{"compound": "w-InN", "system": "+0.75% biaxial strain in the (0001) plane", "method": "PBE+D3(BJ)", "ΔE vs. the undeformed cell [meV atom⁻¹]": 1.200, "average in-plane stress (tensile positive) [GPa]": 1.587}
{"compound": "trigonal Zn₂MgSe₃", "space_group": "P3m1", "method": "DFT (LDA)", "lowest q = 0 optical phonon frequency ν_opt (minus sign if imaginary) [cm^-1]": 47.24, "mean high-frequency relative permittivity": 6.504}
{"compound": "α-cristobalite SiO2", "space_group": "P41212", "system": "-1% uniaxial strain along [001]", "method": "DFT-PBEsol", "computed bandgap energy [eV]": 5.91, "measured": "unstrained SiO2 (phase not stated): band gap = 9.0 eV (indirect)"}
{"compound": "orthorhombic GeSi₂O₆", "space_group": "C222", "system": "+1.6% uniaxial strain along [100], other dimensions held", "method": "DFT-PBE", "remark": "doubtful", "ΔE vs. the undeformed cell [meV atom⁻¹]": 1.949}
{"compound": "trigonal YLaSe₃", "space_group": "P3m1", "system": "on the lattice of LaYS3", "method": "DFT-PBEsol", "computed minimum direct band gap [eV]": 1.254}
{"compound": "Sr2ZnBi2", "space_group": "Ibam", "system": "on the lattice of Ba2ZnBi2", "method": "DFT-PBE", "mean NN distance [Å]": 3.116, "avg. NN distance at the Sr site (8 neighbors) [Å]": 3.602}
{"compound": "2H-SiC", "system": "-1.5% uniaxial strain along [11-20]", "method": "DFT-PBEsol", "electron band mass [m0]": 0.35, "measured": "unstrained SiC (phase not stated): electron mass = 0.6 m_e"}
{"compound": "CdHg3S3Se", "space_group": "Amm2", "method": "DFT-r2SCAN", "lowest q = 0 optical phonon frequency ν_opt (minus sign if imaginary) [cm^-1]": 18.27}